| Crystal | Space group | Functional | Result | experiment |
|---|---|---|---|---|
| BaPa(PO4)2 | C2/c | r²SCAN shifted to the HSE06 gap | refractive index at long wavelengths 1.74; electronic permittivity 3.02; refractive index at 589 nm 1.76; birefringence at long wavelengths 0.027; birefringence at 589 nm 0.029; Abbe number 62 | - |
| KLa(SO4)2·H2O | P3221 | r²SCAN shifted to the HSE06 gap | refractive index at long wavelengths 1.57; electronic permittivity 2.45; refractive index at 589 nm 1.58; birefringence at long wavelengths 0.034; birefringence at 589 nm 0.035; Abbe number 87 | KLa(SO4)2(H2O) (P21/c): refractive index = 1.55 (single crystal, at 591 nm, least principal value, 298 K) |
| CoMn5Ti6 | Immm | r²SCAN | resistivity times mean free path along worst axis 13.2 ×10⁻¹⁶ Ω m²; spin polarisation of current -28 % | - |
| RhMnP2 | Pmc21 | r²SCAN | largest spin moment within a sphere 2.52 μB; best other order less best altermagnet -80 meV per magnetic atom | - |